* C₈H₂₆Al₂N₄ (P1̄): r2SCAN+D3(BJ) mh* (harmonic average over directions) 2.933 m₀
* wolframite-type MgWO4 (P2/c), -1.5% uniaxial strain along [010], other dimensions held: TM (remark: doubtful) mh* (harmonic average over directions) 3.479 m₀
* AlPSnS (P3m1): rSCAN mh* (harmonic average over directions) 0.496 m₀
* SnCs₂Cl₂At₂ (I4/mmm): PBEsol mh* (harmonic average over directions) 0.260 m₀, Voigt–Reuss–Hill shear modulus 4.43 GPa, E_Hill 12.08 GPa, C11 37.64 GPa, C12 9.91 GPa